An O atom (neighbours Zn at 1.89 Å (which has 4 O), Zn at 2.03 Å (4 O), Zn at 2.04 Å (3 O), In at 2.45 Å (6 O); 2.59 Å from the defect) at an O vacancy (charge 0; the missing O was bonded to 1 In and 3 Zn; nearest metals Zn at 1.6 Å, Zn at 1.8 Å, In at 1.9 Å, Zn at 2.5 Å and Ga at 3.3 Å) in amorphous-phase InGaZnO4 was studied in r2SCAN ΔSCF (remark: not checked against measurements; a learned potential made the glass), where its O 1s chemical shift in binding energy, referenced to the average of all O sites in the defect-free film equals -0.46 eV. Se on O's site in α-Al2O3 (space group R-3c) (charge 0, atom: O with 4 Al at 1.77 to 2.06 Å, 3.9 Å from the defect) was studied in r2SCAN ΔSCF (remark: such values missed their lab check), where its change in oxygen 1s binding energy from its perfect-crystal value equals 0.40 eV, its initial-state O 1s binding-energy shift with respect to the pristine crystal equals 0.33 eV and its final-state term of the O 1s CLS (referenced to the defect-free bulk) equals 0.07 eV.